Relaxed structures from a DFT study of a Si vacancy near the interface of SiO2 on relaxed Si0.25Ge0.75(001)

They can include metastable forms and reference structures, such as a clean host or a free molecule. Learned potentials proposed many of the starting structures, and made any amorphous part.

A periodic cell (Ge70H4O72Si65, charge +2), relaxed in r2SCAN:
211
Lattice="11.2212 0 0 0 11.2212 0 0.0683 0.5976 30.4881" pbc="T T T"
O 10.701 5.511 0.113
O 11.216 0.36 0.357
Ge 6.707 1.141 0.442
O 5.413 9.283 0.441
O 3.617 11.114 0.439
Ge 1.736 7.426 0.456
Si 4.853 4.808 0.684
Si 6.75 6.371 0.721
Si 1.035 1.541 0.82
Si 10.159 10.405 0.791
Si 9.719 4.484 0.89
Si 5.937 8.377 1.702
Si 2.827 0.387 1.813
Ge 5.735 2.922 1.905
Ge 2.967 5.817 1.864
Ge 0.17 8.656 1.944
Ge 8.395 0.201 2.01
Ge 11.104 3.045 2.169
Ge 8.393 5.76 2.323
Ge 4.241 1.616 3.324
Ge 1.525 4.426 3.344
Ge 4.351 7.269 3.278
Ge 7.116 9.83 3.309
Ge 1.637 10.038 3.306
Ge 9.932 7.291 3.41
Ge 9.747 1.596 3.527
Ge 7.08 4.195 3.564
Ge 5.659 0.098 4.708
Ge 0.102 0.142 4.77
Si 2.907 3.019 4.779
Ge 0.101 5.808 4.806
Ge 5.639 5.761 4.798
Si 2.979 8.632 4.763
Si 8.541 8.626 4.84
Si 8.489 2.953 5.018
Ge 1.5 1.615 6.145
Ge 1.538 7.249 6.149
Ge 7.052 1.508 6.217
Si 4.252 4.382 6.19
Si 9.919 4.402 6.215
Ge 7.127 7.184 6.154
Si 4.294 9.989 6.169
Si 9.918 9.993 6.188
Ge 2.915 0.177 7.586
Ge 0.102 3.002 7.608
Ge 5.658 2.983 7.621
Ge 2.901 5.79 7.607
Ge 8.526 5.788 7.623
Ge 0.096 8.617 7.615
Ge 5.703 8.607 7.58
Ge 8.533 11.36 7.629
Ge 9.904 1.605 9.027
Ge 1.505 4.385 9.04
Ge 7.124 4.371 9.041
Ge 4.288 7.224 9.015
Ge 1.517 10.005 9.044
Ge 7.109 9.98 9.037
Ge 4.258 1.602 9.059
Ge 9.892 7.22 9.051
Si 2.911 3.024 10.474
Si 8.56 3.001 10.459
Ge 0.075 5.766 10.464
Ge 5.676 5.787 10.458
Si 2.926 8.61 10.453
Si 8.495 8.613 10.459
Ge 0.095 11.412 10.484
Ge 5.7 11.397 10.475
Ge 7.128 1.656 11.833
Si 4.27 4.405 11.843
Ge 1.521 7.187 11.817
Si 4.29 9.99 11.825
Si 9.863 9.999 11.794
Ge 1.522 1.647 11.878
Si 9.916 4.366 11.861
Ge 7.08 7.237 11.851
Ge 0.029 8.575 13.149
Ge 8.476 5.745 13.205
Ge 2.968 11.412 13.242
Ge 8.534 11.424 13.228
Ge 5.734 3.104 13.252
Ge 2.912 5.776 13.303
Ge 5.61 8.597 13.314
Ge 0.154 3.078 13.359
Ge 1.449 9.977 14.501
Ge 9.889 7.118 14.59
Ge 7.152 9.992 14.64
Ge 9.905 1.623 14.69
Ge 4.396 1.658 14.658
Ge 6.987 4.589 14.777
Ge 4.228 7.171 14.808
Ge 1.632 4.396 14.91
Si 8.544 8.557 15.948
Si 8.519 3.18 15.991
Si 2.7 8.603 16.032
Ge 0.121 11.361 16.022
Ge 5.726 11.387 16.11
Ge 0.08 5.857 16.198
Si 3.091 2.878 16.27
Ge 5.491 5.803 16.42
Si 7.475 1.48 17.146
Si 10.32 9.524 17.147
Si 2.048 0.911 17.21
Ge 3.747 10.4 17.171
Si 7.032 7.44 17.393
Si 0.83 7.86 17.358
Ge 9.975 4.261 17.566
H 10.955 3.168 18.008
O 8.505 0.967 18.275
Si 4.353 3.587 18.3
O 7.865 6.423 18.335
O 6.459 8.618 18.408
H 4 10.105 18.64
O 9.836 9.928 18.671
O 1.753 0.854 18.847
O 3.265 4.654 18.908
O 4.018 2.129 19.03
O 5.833 3.805 19.048
O 0.911 7.695 19.002
Si 8.818 5.516 19.244
Si 8.991 11.087 19.406
O 0.811 5.193 19.703
Si 2.728 1.648 19.882
Si 6.603 9.222 19.908
O 9.863 6.527 19.97
O 7.601 10.497 19.969
Si 2.179 4.463 20.102
Si 0.249 6.666 20.069
O 7.906 4.724 20.329
O 1.858 2.918 20.372
O 9.934 0.595 20.496
Si 6.351 4.286 20.538
O 5.144 9.683 20.462
O 7.185 8.112 20.942
O 5.387 5.502 20.988
O 3.279 0.867 21.166
O 3.794 7.523 21.151
O 2.794 5.092 21.445
O 0.669 7.068 21.56
Si 4.065 6.04 21.73
Si 4.342 8.948 21.679
O 6.306 3.214 21.764
Si 10.591 11.392 21.933
O 10.125 9.86 22.145
O 0.977 11.427 22.057
O 3.079 9.763 22.235
Si 2.556 11.286 22.37
Si 6.938 8.069 22.55
O 5.462 8.695 22.843
O 7.062 6.536 22.999
O 10.01 1.138 23.068
Si 0.355 6.724 23.104
O 4.174 6.082 23.339
Si 6.374 2.969 23.38
O 10.92 5.262 23.355
O 8.023 8.924 23.367
Si 9.621 9.073 23.459
O 10.402 7.693 23.598
O 7.689 2.109 23.729
O 2.991 0.586 23.836
O 5.125 2.067 23.843
O 1.716 6.91 23.949
Si 9.187 1.866 24.241
O 6.368 4.361 24.228
Si 7.069 5.812 24.443
Si 3.096 6.314 24.532
O 9.884 3.256 24.593
Si 10.053 4.838 24.664
Si 4.08 1.308 24.802
O 8.616 5.564 24.844
O 9.965 9.86 24.787
O 2.839 4.908 25.271
O 6.341 6.821 25.512
O 9.242 0.977 25.6
O 3.744 7.358 25.577
O 3.293 2.383 25.71
O 4.808 11.516 25.858
O 10.941 5.195 25.968
Si 10.098 10.886 25.98
O 0.465 11.179 26.166
Si 3.314 3.842 26.371
Si 5.136 7.53 26.382
O 5.204 9.107 26.793
O 4.762 4.208 27.001
Si 4.479 10.532 27.116
O 2.853 10.45 27.203
O 9.541 10.182 27.333
Si 1.414 11.122 27.476
O 2.327 3.865 27.636
Si 10.789 5.097 27.558
O 5.115 6.709 27.785
O 1.517 1.405 28.022
O 9.297 5.586 27.976
O 11.054 3.581 28.115
Si 5.315 5.152 28.183
O 0.64 6.125 28.232
Si 1.297 2.936 28.431
O 6.868 4.724 28.358
O 0.647 10.215 28.589
O 4.973 11.089 28.598
Si 10.317 9.729 28.668
O 10.363 8.145 28.952
Si 8.134 5.414 29.067
Si 0.239 7.068 29.487
O 4.579 4.956 29.624
H 7.486 2.324 29.718
O 7.601 6.818 29.741
O 9.556 10.432 29.914
O 1.601 3.003 30.022
Si 5.106 11.298 30.217
O 8.734 4.469 30.271
H 2.818 9.047 30.438

A periodic cell (Ge70H4O72Si65, charge +1, net moment 1 μB), relaxed in r2SCAN:
211
Lattice="11.2212 0 0 0 11.2212 0 0.0683 0.5976 30.4881" pbc="T T T"
O 10.683 5.503 0.114
O 11.211 0.365 0.345
O 3.603 11.129 0.445
Ge 6.698 1.16 0.468
Ge 1.726 7.43 0.488
O 5.399 9.299 0.459
Si 4.841 4.821 0.707
Si 6.726 6.387 0.739
Si 1.024 1.544 0.838
Si 10.153 10.416 0.802
Si 9.7 4.492 0.921
Si 5.925 8.385 1.719
Si 2.811 0.404 1.824
Ge 5.725 2.938 1.919
Ge 2.961 5.826 1.88
Ge 8.392 0.204 2.013
Ge 0.156 8.675 1.952
Ge 11.093 3.047 2.174
Ge 8.373 5.777 2.333
Ge 4.232 1.624 3.34
Ge 4.348 7.277 3.3
Ge 7.103 9.841 3.323
Ge 1.631 10.05 3.324
Ge 1.515 4.431 3.361
Ge 9.921 7.304 3.429
Ge 9.741 1.598 3.547
Ge 7.072 4.206 3.587
Ge 5.649 0.11 4.705
Ge 0.088 0.151 4.769
Si 2.895 3.029 4.781
Ge 0.089 5.819 4.798
Ge 5.632 5.763 4.802
Si 2.97 8.649 4.76
Si 8.536 8.642 4.838
Si 8.487 2.964 5.013
Ge 7.049 1.517 6.223
Ge 1.493 1.621 6.153
Si 4.244 4.389 6.205
Si 9.918 4.409 6.224
Ge 7.121 7.193 6.159
Ge 1.53 7.255 6.152
Si 4.29 9.999 6.177
Si 9.911 10.003 6.203
Ge 2.909 0.189 7.572
Ge 8.525 0.157 7.612
Ge 0.093 3.015 7.595
Ge 5.658 2.993 7.602
Ge 2.886 5.806 7.591
Ge 8.521 5.798 7.603
Ge 0.09 8.627 7.599
Ge 5.696 8.621 7.564
Ge 9.908 1.609 9.026
Ge 1.505 4.391 9.036
Ge 7.131 4.377 9.037
Ge 4.287 7.231 9.01
Ge 9.891 7.225 9.041
Ge 1.519 10.009 9.04
Ge 7.111 9.986 9.03
Ge 4.259 1.611 9.051
Si 2.908 3.035 10.448
Si 8.567 3.014 10.436
Ge 0.067 5.777 10.438
Ge 5.671 5.792 10.424
Si 2.926 8.622 10.435
Si 8.498 8.629 10.43
Ge 5.7 11.411 10.442
Ge 0.093 11.418 10.46
Ge 7.144 1.653 11.811
Si 4.276 4.407 11.821
Ge 1.518 7.19 11.8
Ge 7.091 7.235 11.818
Si 4.295 10.008 11.809
Si 9.875 9.996 11.782
Ge 1.532 1.646 11.863
Si 9.936 4.362 11.85
Ge 0.035 8.583 13.134
Ge 5.726 3.09 13.207
Ge 8.502 5.767 13.159
Ge 2.967 11.42 13.223
Ge 8.548 11.431 13.201
Ge 0.172 3.079 13.343
Ge 2.9 5.766 13.261
Ge 5.642 8.626 13.259
Ge 1.452 9.985 14.496
Ge 4.417 1.648 14.644
Ge 9.91 7.111 14.58
Ge 7.177 9.993 14.623
Ge 9.922 1.621 14.67
Ge 7.033 4.546 14.703
Ge 4.187 7.23 14.719
Ge 1.652 4.397 14.908
Si 8.588 8.577 15.93
Si 8.528 3.164 15.984
Si 2.697 8.617 16.029
Ge 0.139 11.382 16.021
Ge 5.747 11.383 16.095
Ge 0.096 5.856 16.189
Ge 5.647 5.989 16.192
Si 3.136 2.882 16.264
Si 7.477 1.476 17.141
Si 2.066 0.918 17.216
Si 10.349 9.543 17.154
Ge 3.767 10.406 17.163
Si 7.102 7.494 17.413
Si 0.838 7.854 17.359
Ge 9.978 4.261 17.544
H 10.946 3.169 18.014
O 8.508 0.968 18.279
Si 4.334 3.48 18.354
O 7.844 6.42 18.358
O 6.488 8.641 18.429
H 4.012 10.108 18.634
O 9.827 9.921 18.678
O 1.745 0.836 18.855
O 3.258 4.582 18.914
O 5.816 3.791 19.038
O 0.912 7.673 19.007
O 4.024 2.055 19.111
Si 8.818 5.494 19.233
Si 8.995 11.093 19.409
O 0.812 5.167 19.708
Si 2.698 1.601 19.925
Si 6.612 9.239 19.936
O 9.861 6.501 19.969
O 7.605 10.516 19.996
Si 2.171 4.43 20.114
Si 0.248 6.643 20.068
O 7.899 4.698 20.313
O 1.847 2.888 20.406
O 9.95 0.592 20.497
Si 6.345 4.27 20.534
O 5.144 9.682 20.486
O 5.383 5.486 20.985
O 7.194 8.127 20.967
O 3.802 7.511 21.148
O 3.24 0.823 21.209
O 2.795 5.077 21.444
O 0.661 7.04 21.562
Si 4.063 6.027 21.731
Si 4.339 8.934 21.695
O 6.296 3.198 21.76
Si 10.568 11.378 21.948
O 10.069 9.854 22.143
O 0.953 11.377 22.11
O 3.069 9.726 22.269
Si 2.533 11.244 22.421
Si 6.934 8.061 22.573
O 5.456 8.682 22.859
O 7.052 6.522 23.001
O 9.988 1.141 23.066
Si 0.344 6.708 23.11
O 4.164 6.074 23.34
Si 6.357 2.956 23.381
O 10.906 5.251 23.373
O 8.009 8.906 23.413
Si 9.608 9.066 23.473
O 10.394 7.687 23.59
O 7.67 2.098 23.738
O 5.104 2.052 23.834
O 2.981 0.556 23.876
O 1.709 6.9 23.948
O 6.351 4.351 24.223
Si 9.17 1.858 24.252
Si 7.052 5.803 24.451
Si 3.089 6.31 24.538
O 9.863 3.249 24.603
Si 10.039 4.832 24.687
Si 4.075 1.301 24.825
O 8.598 5.555 24.85
O 9.988 9.862 24.782
O 2.835 4.908 25.279
O 6.322 6.817 25.509
O 9.229 0.961 25.601
O 3.736 7.366 25.57
O 3.292 2.391 25.713
O 4.819 11.525 25.879
O 10.922 5.193 25.987
Si 10.102 10.879 25.991
O 0.465 11.187 26.169
Si 3.309 3.845 26.389
Si 5.123 7.533 26.39
O 5.195 9.11 26.793
O 4.755 4.214 27.012
Si 4.479 10.54 27.14
O 2.852 10.461 27.199
O 9.545 10.166 27.333
Si 1.412 11.13 27.486
O 2.314 3.869 27.641
Si 10.774 5.103 27.584
O 5.097 6.71 27.785
O 1.514 1.416 28.016
O 9.281 5.588 27.989
O 11.044 3.582 28.122
Si 5.306 5.156 28.204
O 0.63 6.131 28.244
O 6.861 4.737 28.361
Si 1.288 2.942 28.45
O 0.645 10.217 28.586
O 4.969 11.092 28.615
Si 10.316 9.729 28.684
O 10.364 8.146 28.959
Si 8.121 5.423 29.093
Si 0.238 7.07 29.514
O 4.569 4.965 29.636
H 7.467 2.326 29.728
O 7.581 6.827 29.751
O 9.553 10.445 29.912
O 1.597 3.005 30.031
Si 5.1 11.317 30.244
O 8.718 4.475 30.289
H 2.799 9.047 30.44

A periodic cell (Ge70H4O72Si65, charge -4), relaxed in r2SCAN:
211
Lattice="11.2212 0 0 0 11.2212 0 0.0683 0.5976 30.4881" pbc="T T T"
O 10.649 5.476 0.094
O 11.174 0.346 0.315
O 5.372 9.278 0.448
O 3.566 11.105 0.413
Ge 6.668 1.138 0.526
Ge 1.716 7.417 0.554
Si 6.712 6.387 0.717
Si 4.873 4.84 0.775
Si 10.117 10.404 0.833
Si 0.996 1.498 0.856
Si 9.677 4.462 0.92
Si 5.914 8.352 1.709
Si 2.791 0.367 1.82
Ge 5.706 2.944 1.923
Ge 2.974 5.792 1.884
Ge 0.107 8.677 1.945
Ge 8.382 0.187 2.03
Ge 11.072 3.025 2.163
Ge 8.349 5.761 2.31
Ge 4.202 1.618 3.323
Ge 4.337 7.267 3.291
Ge 7.081 9.81 3.317
Ge 1.598 10.034 3.32
Ge 1.495 4.411 3.357
Ge 9.888 7.293 3.42
Ge 9.724 1.595 3.561
Ge 7.046 4.207 3.585
Ge 0.051 0.135 4.741
Ge 5.615 0.098 4.669
Si 2.932 8.647 4.733
Si 2.867 3.015 4.755
Ge 5.602 5.749 4.765
Ge 0.064 5.803 4.769
Si 8.509 8.616 4.823
Si 8.467 2.959 4.994
Ge 1.473 1.591 6.135
Ge 1.506 7.243 6.124
Ge 7.023 1.5 6.191
Si 4.224 4.367 6.164
Si 9.906 4.388 6.208
Ge 7.099 7.163 6.152
Si 4.261 9.986 6.154
Si 9.891 9.975 6.171
Ge 5.669 8.61 7.523
Ge 2.896 0.153 7.552
Ge 0.071 2.995 7.56
Ge 5.629 2.973 7.568
Ge 2.869 5.779 7.552
Ge 8.512 5.769 7.585
Ge 0.066 8.604 7.575
Ge 8.503 11.357 7.575
Ge 4.242 1.585 9.028
Ge 9.879 1.594 8.993
Ge 7.102 4.346 9.009
Ge 1.488 4.367 9.002
Ge 4.269 7.207 8.972
Ge 9.879 7.199 9.031
Ge 1.499 9.98 9.019
Ge 7.088 9.966 8.994
Si 2.888 3.015 10.416
Si 8.537 2.988 10.409
Ge 0.062 5.745 10.421
Ge 5.65 5.769 10.395
Si 2.908 8.586 10.4
Si 8.463 8.6 10.397
Ge 0.063 11.402 10.419
Ge 5.683 11.384 10.419
Si 9.845 9.975 11.74
Ge 1.496 1.635 11.822
Ge 7.123 1.628 11.804
Si 9.907 4.342 11.813
Si 4.256 4.381 11.803
Ge 1.527 7.149 11.799
Ge 7.066 7.208 11.8
Si 4.289 9.947 11.771
Ge 8.47 5.728 13.14
Ge 11.228 8.553 13.084
Ge 2.96 11.394 13.133
Ge 5.708 3.08 13.199
Ge 8.526 11.387 13.185
Ge 0.123 3.062 13.309
Ge 2.911 5.735 13.294
Ge 5.605 8.564 13.267
Ge 1.452 9.958 14.412
Ge 4.36 1.6 14.577
Ge 9.872 1.629 14.643
Ge 9.879 7.105 14.554
Ge 7.122 9.961 14.6
Ge 7.024 4.552 14.709
Ge 4.26 7.117 14.816
Ge 1.624 4.338 14.9
Si 8.541 8.557 15.915
Ge 0.155 11.387 15.914
Si 8.392 3.028 15.954
Si 2.683 8.588 15.958
Ge 5.776 11.41 16.025
Si 3.166 2.861 16.241
Ge 0.065 5.86 16.177
Ge 5.569 5.726 16.423
Ge 3.786 10.393 17.028
Si 2.092 0.9 17.101
Si 10.266 9.648 17.063
Si 0.784 7.941 17.308
Si 6.906 1.871 17.361
Ge 9.874 4.212 17.438
Si 7.089 7.412 17.403
H 10.891 3.181 17.964
Si 4.875 3.244 18.256
O 6.46 8.584 18.439
O 8.037 1.258 18.492
O 7.961 6.523 18.466
H 3.983 10.073 18.509
O 9.669 10.272 18.482
O 1.836 0.799 18.77
O 3.723 4.426 18.803
O 0.959 7.806 18.975
O 4.239 1.899 19.058
Si 8.918 5.481 19.221
Si 8.784 11.319 19.331
O 6.057 3.676 19.402
O 1.254 5.276 19.416
Si 2.84 1.583 19.769
Si 2.533 4.406 19.865
O 10.119 6.349 19.906
Si 0.487 6.596 19.936
Si 6.598 9.207 19.916
O 7.585 10.475 20.037
O 2.016 2.917 20.18
O 9.825 0.708 20.466
O 8.092 4.842 20.488
O 5.131 9.66 20.495
Si 6.559 4.362 20.737
O 7.164 8.11 20.996
O 5.58 5.604 21.118
O 3.232 0.842 21.151
O 3.801 7.505 21.227
O 3.015 4.983 21.307
O 0.854 6.884 21.489
Si 4.159 6.011 21.734
Si 4.327 8.953 21.711
Si 10.513 11.478 21.865
O 6.534 3.361 22.031
O 10.043 9.95 22.097
O 0.91 11.456 22.074
O 3.049 9.768 22.266
Si 2.505 11.301 22.351
Si 6.921 8.078 22.591
O 5.446 8.713 22.894
O 9.943 1.212 23.037
Si 0.417 6.696 23.019
O 7.049 6.565 23.119
O 10.962 5.268 23.394
O 4.162 6.003 23.358
O 10.452 7.72 23.366
O 8.034 8.923 23.394
Si 9.634 9.087 23.384
Si 6.427 3.026 23.599
O 2.978 0.635 23.81
O 5.109 2.155 23.928
O 1.728 6.926 23.948
O 7.653 2.069 24.023
Si 9.217 1.869 24.309
O 6.434 4.4 24.481
Si 3.104 6.318 24.539
O 9.877 3.287 24.627
Si 7.122 5.87 24.57
Si 10.102 4.867 24.711
Si 4.039 1.342 24.822
O 10.026 9.795 24.751
O 8.694 5.65 24.888
O 2.818 4.949 25.335
O 3.788 7.385 25.54
O 9.391 0.936 25.62
O 6.405 6.891 25.625
O 3.237 2.412 25.722
O 4.758 11.533 25.87
O 10.99 5.187 26.014
Si 10.179 10.796 25.972
O 0.547 11.051 26.143
Si 3.28 3.859 26.425
Si 5.132 7.551 26.433
O 5.208 9.131 26.814
O 4.722 4.205 27.061
Si 4.484 10.557 27.164
O 9.59 10.119 27.316
O 2.866 10.428 27.254
Si 1.423 11.091 27.509
Si 10.785 5.098 27.613
O 2.277 3.86 27.665
O 5.029 6.706 27.804
O 1.471 1.406 27.953
O 9.275 5.567 27.957
O 11.021 3.564 28.134
O 6.851 4.766 28.322
Si 5.282 5.158 28.254
O 0.639 6.115 28.274
Si 1.259 2.913 28.466
O 0.644 10.218 28.616
O 4.989 11.12 28.61
Si 10.319 9.707 28.712
O 10.38 8.122 28.941
Si 8.118 5.425 29.082
Si 0.256 7.063 29.556
O 4.575 4.956 29.683
O 7.603 6.838 29.716
H 7.417 2.28 29.757
O 9.532 10.426 29.912
O 1.588 2.942 30.03
O 8.709 4.455 30.255
Si 5.098 11.317 30.268
H 2.76 9.016 30.415

A periodic cell (Ge70H4O72Si65, charge -3, net moment 1 μB), relaxed in r2SCAN:
211
Lattice="11.2212 0 0 0 11.2212 0 0.0683 0.5976 30.4881" pbc="T T T"
O 10.662 5.478 0.103
O 11.177 0.348 0.308
O 5.379 9.286 0.449
O 3.578 11.114 0.414
Ge 6.68 1.15 0.505
Ge 1.715 7.419 0.529
Si 4.865 4.839 0.747
Si 6.713 6.389 0.706
Si 0.997 1.504 0.844
Si 10.121 10.403 0.805
Si 9.678 4.466 0.914
Si 5.909 8.355 1.708
Si 2.791 0.373 1.813
Ge 5.706 2.944 1.915
Ge 2.964 5.797 1.869
Ge 0.114 8.673 1.938
Ge 8.379 0.184 2.014
Ge 11.072 3.023 2.16
Ge 8.346 5.761 2.304
Ge 4.208 1.612 3.317
Ge 1.495 4.415 3.345
Ge 4.333 7.262 3.285
Ge 7.077 9.818 3.31
Ge 1.599 10.036 3.315
Ge 9.891 7.287 3.412
Ge 9.721 1.584 3.548
Ge 7.047 4.204 3.578
Ge 5.62 0.097 4.68
Si 2.933 8.639 4.736
Ge 0.059 0.135 4.75
Si 2.866 3.009 4.758
Ge 0.066 5.803 4.776
Ge 5.603 5.751 4.774
Si 8.506 8.617 4.822
Si 8.462 2.954 4.993
Ge 1.471 1.595 6.138
Ge 1.505 7.241 6.133
Ge 7.097 7.168 6.149
Ge 7.024 1.501 6.198
Si 4.22 4.368 6.171
Si 9.898 4.39 6.205
Si 4.259 9.983 6.152
Si 9.886 9.979 6.177
Ge 5.666 8.604 7.537
Ge 2.888 0.161 7.558
Ge 0.068 2.996 7.572
Ge 5.626 2.974 7.575
Ge 2.864 5.779 7.561
Ge 8.502 5.772 7.591
Ge 0.061 8.604 7.581
Ge 8.498 11.357 7.584
Ge 4.238 1.588 9.035
Ge 9.875 1.591 9.001
Ge 7.095 4.349 9.015
Ge 1.484 4.369 9.012
Ge 4.265 7.2 8.984
Ge 9.873 7.201 9.034
Ge 1.492 9.983 9.023
Ge 7.085 9.965 9.004
Si 2.882 3.014 10.428
Si 8.527 2.987 10.415
Ge 0.056 5.749 10.43
Ge 5.647 5.769 10.411
Si 2.9 8.583 10.408
Si 8.46 8.599 10.408
Ge 0.059 11.4 10.432
Ge 5.678 11.384 10.428
Ge 1.492 1.635 11.834
Ge 7.115 1.629 11.811
Si 9.898 4.344 11.819
Si 4.249 4.381 11.814
Ge 1.519 7.152 11.807
Ge 7.063 7.209 11.811
Si 4.282 9.947 11.776
Si 9.839 9.975 11.75
Ge 8.463 5.727 13.148
Ge 11.221 8.554 13.095
Ge 2.956 11.394 13.139
Ge 5.702 3.079 13.209
Ge 8.517 11.386 13.193
Ge 0.114 3.062 13.316
Ge 2.904 5.738 13.301
Ge 5.598 8.565 13.271
Ge 1.447 9.96 14.416
Ge 4.352 1.601 14.586
Ge 9.864 1.628 14.648
Ge 9.872 7.103 14.56
Ge 7.112 9.962 14.606
Ge 7.017 4.553 14.717
Ge 4.254 7.12 14.821
Ge 1.616 4.34 14.902
Si 8.533 8.557 15.916
Ge 0.147 11.387 15.915
Si 8.389 3.03 15.96
Si 2.679 8.591 15.958
Ge 5.766 11.41 16.032
Si 3.155 2.867 16.242
Ge 0.057 5.856 16.179
Ge 5.56 5.727 16.428
Ge 3.776 10.393 17.033
Si 2.083 0.905 17.102
Si 10.259 9.645 17.062
Si 0.782 7.938 17.304
Si 6.906 1.866 17.366
Ge 9.875 4.206 17.443
Si 7.086 7.412 17.408
H 10.896 3.173 17.956
Si 4.883 3.232 18.28
O 6.46 8.583 18.44
O 8.039 1.254 18.485
O 7.963 6.514 18.457
H 3.976 10.07 18.512
O 9.665 10.267 18.478
O 1.824 0.802 18.767
O 3.737 4.418 18.811
O 0.961 7.808 18.967
O 4.232 1.885 19.052
Si 8.922 5.481 19.223
Si 8.784 11.316 19.332
O 6.067 3.649 19.421
O 1.268 5.282 19.406
Si 2.831 1.58 19.77
Si 2.54 4.406 19.867
O 10.127 6.348 19.896
Si 0.495 6.597 19.932
Si 6.596 9.208 19.919
O 7.582 10.476 20.034
O 2.015 2.919 20.175
O 9.828 0.709 20.458
O 8.098 4.842 20.487
O 5.127 9.66 20.493
Si 6.569 4.354 20.749
O 7.163 8.109 20.995
O 3.221 0.837 21.149
O 5.583 5.592 21.116
O 3.809 7.5 21.227
O 3.018 4.982 21.31
O 0.86 6.89 21.482
Si 4.166 6.007 21.735
Si 4.327 8.952 21.712
Si 10.507 11.475 21.86
O 6.558 3.361 22.047
O 10.037 9.944 22.077
O 0.903 11.453 22.081
O 3.046 9.764 22.264
Si 2.499 11.295 22.352
Si 6.921 8.078 22.591
O 5.448 8.718 22.895
O 9.924 1.203 23.029
Si 0.428 6.704 23.014
O 7.044 6.563 23.117
O 10.973 5.275 23.385
O 4.173 6 23.359
O 10.467 7.728 23.369
O 8.039 8.915 23.395
Si 9.638 9.088 23.373
Si 6.434 3.025 23.615
O 2.98 0.63 23.808
O 5.105 2.164 23.931
O 1.74 6.932 23.941
O 7.648 2.059 24.052
Si 9.218 1.869 24.307
O 6.442 4.401 24.494
Si 3.112 6.321 24.536
O 9.878 3.293 24.6
Si 7.128 5.873 24.569
Si 10.106 4.87 24.695
O 10.033 9.816 24.729
Si 4.037 1.342 24.818
O 8.702 5.659 24.881
O 2.819 4.954 25.334
O 3.797 7.388 25.538
O 9.423 0.953 25.627
O 6.416 6.894 25.629
O 3.229 2.408 25.721
O 4.758 11.537 25.872
O 10.992 5.18 26.006
Si 10.196 10.8 25.959
O 0.568 11.036 26.142
Si 3.279 3.857 26.415
Si 5.141 7.555 26.429
O 5.217 9.133 26.823
O 4.723 4.199 27.051
Si 4.496 10.561 27.164
O 9.601 10.111 27.298
O 2.881 10.43 27.282
Si 1.432 11.086 27.512
Si 10.786 5.094 27.6
O 2.279 3.859 27.661
O 5.035 6.706 27.802
O 1.464 1.401 27.963
O 9.28 5.572 27.955
O 11.021 3.565 28.135
Si 5.283 5.156 28.235
O 6.852 4.764 28.324
O 0.638 6.114 28.267
Si 1.26 2.913 28.457
O 0.649 10.207 28.618
O 5.01 11.131 28.611
Si 10.321 9.703 28.693
O 10.373 8.121 28.948
Si 8.12 5.428 29.072
Si 0.25 7.058 29.543
H 7.432 2.296 29.742
O 4.573 4.95 29.667
O 7.606 6.839 29.715
O 9.532 10.429 29.892
O 1.589 2.951 30.026
O 8.71 4.461 30.252
Si 5.105 11.322 30.262
H 2.769 9.026 30.423
